* MoWTa2P4 (11-20) surface in P-6m2, no. 187, 8.1 Å thick film: r2SCAN+rVV10 calculated bandgap energy 0.00 eV
* PtSnZrS6 in Cm, no. 8, nanosheet, 2 layers thick: HSE06 hybrid DFT calculated bandgap energy 2.10 eV
* Fr4OCl2 in I4/mmm, no. 139: r2SCAN+D4 calculated bandgap energy 0.45 eV
* MoW4Ta (001) surface in P21/m, no. 11, 15.5 Å thick film: r2SCAN meta-GGA calculated bandgap energy 0.00 eV
* In4SeS3 in P1, no. 1: HSE06+D3 (remark: doubtful: it relaxed to a cell whose proportions differ from the given one's by over 8%) calculated bandgap energy 2.45 eV
* MnNi4Ge in C2/m, (100) surface, 15.0 Å film: HSEsol calculated bandgap energy 0.00 eV
* Ni2Pt (100) surface in C2/m, no. 12, 15.4 Å thick film: HSE06 hybrid DFT calculated bandgap energy 0.00 eV
* bismuth(III) fluoride (0001) surface in P-3c1, no. 165, 7.2 Å thick film: PBEsol+D3 calculated bandgap energy 4.64 eV